Simulation summary

r2SCAN+U+rVV10 run on monoclinic Cr(HSeO3)(SeO3)·2H2O (No. 7) finished: avg. Bader vol. (Cr) = 7.6 Å³, avg. Bader vol. (H) = 1.5 Å³, avg. Bader vol. (Se) = 15.7 Å³, avg. Bader vol. (O) = 15.3 Å³
r²SCAN run on Ag5SF5 (C2/m) finished: bare conduction-electron plasma energy E_p = 2.15 eV, minimum unscreened plasma energy over polarizations = 1.01 eV, lowest plasmon frequency = 2.38 eV, extent of the optically clear region above the plasmon energy = 0.00 eV, localised surface plasmon Q factor (−ε_1/ε_2) for 633 nm light = 0.20, percentage of solar radiation absorbed by an opaque slab = 69 %